DFT results

- Na₂NbSe₃TaTe [Cm, #8]: SevenNet-l3i5 (machine-learned potential) energy of mixing from Na2Nb2Se3Te and Na2Ta2Se3Te in the P3m1 structure -3.590 meV/atom